First-principles data

With r²SCAN, we obtain for Fr2NaYbF6 (Fm-3m) an Yb-projected spin moment magnitude from a calculation with spin-orbit coupling of 0.88 μ_B and a total spin moment M_spin with spin–orbit coupling (SOC) of 0.92 μB per formula unit. Calculations on C7H6HgI2N2 (P21/c) with r²SCAN+rVV10 yield a shear modulus G of 4.3 GPa, a modulus of elasticity of 11.6 GPa, a ν of 0.34, a calculated density of 3.61 g/cc, a bulk modulus under hydrostatic loading of 11.9 GPa and a universal anisotropy index A^U of 3.4. Calculations on Cs2KTe3 (Cmcm) with r²SCAN+rVV10 yield a calculated band-gap energy of 0.00 eV. With r²SCAN, we obtain for KCoNp2S4 (Cmcm) a Co-projected spin moment magnitude from a calculation with spin-orbit coupling of 1.74 μ_B and a Np-projected spin moment magnitude from a calculation with spin-orbit coupling of 3.41 μ_B. With r²SCAN, we obtain for Ta2Co3Ru (P63/mmc) a net magnetization of 0.00 Bohr magnetons per atom. With r²SCAN, we obtain for ScZrRu (Ima2) an unscreened free-carrier plasma energy ħω_p of 3.52 eV, a lowest of the three principal unscreened plasma energies of 3.29 eV, a lowest plasmon energy of 12.66 eV, a quasi-static Q_LSPR (−ε_1/ε_2) at 633 nm of 0.08, a solar-weighted absorptance of an optically thick sample of 40 % and a daylight transmission at 10 nm thickness of 22 %. With r²SCAN+rVV10, we obtain for Pd3P2Se6S2 (P-3m1) a shortest P–S bond length of 1.92 Å, a shortest P–Se bond length of 2.28 Å and a shortest Pd–Se bond length of 2.46 Å. With r²SCAN, we obtain for YScIrPd (F-43m) a CIELAB lightness L* of 79, an a* (CIELAB colour) of 1, a CIE 1976 b* coordinate of 23 and a CIELAB chroma C* of 23. Calculations on V12GaAs3 (Pmmm) with r²SCAN yield a cell volume per atom of 13.1 Å3/atom. Calculations on La2MnGe3 (Fmmm) with r²SCAN yield a Drude plasma frequency of 1.78 eV, a root-mean-square Fermi velocity of 2.61 ×10⁵ m/s, a resistivity–mean free path product (ρλ) of 42.0 ×10⁻¹⁶ Ω m², a ħω_p,min of 1.71 eV, an ω_p,max of 1.89 eV and a ρλ product along the best axis of 37.0 ×10⁻¹⁶ Ω m². With r²SCAN, we obtain for NaNpW2O8 (I-4) a Np-projected spin moment magnitude from a calculation with spin-orbit coupling of 3.31 μ_B. Calculations on AgZn14Ga (Amm2) with r²SCAN yield a V_zz at the Ag nucleus of 6.99 ×10²¹ V/m², an EFG asymmetry (Ag) of 0.14, a V_zz at the Ga nucleus of 10.2 ×10²¹ V/m², an EFG asymmetry (Ga) of 0.20, a magnitude of the Ga quadrupole coupling constant of 42.1 MHz and a highest ν_NQR(Ga) of 21.2 MHz. Calculations on SrPuIrO6 (P-31c) with r²SCAN yield a valence-band hole effective mass within the ab plane of 3.9 m_0 and a hole effective mass along the c axis of 5.9 m_0. With r²SCAN, we obtain for Ba2Pt3O8 (R-3m) a heat of formation of -1.42 eV per atom. With r²SCAN, we obtain for Ba7H12At2 (P-6) an energy above the convex hull of 11 meV per atom, a calculated density of 5.09 g/cc and an energy of formation including the spin-orbit interaction of -0.804 eV per atom. Calculations on MgIrGa4 (Pmma) with r²SCAN yield an Ir 5d partial density of states at the Fermi level per eV per Ir atom of 0.19, a Ga 4s partial density of states at the Fermi level per eV per Ga atom of 0.028 and a Ga 4p partial density of states at the Fermi level per eV per Ga atom of 0.16.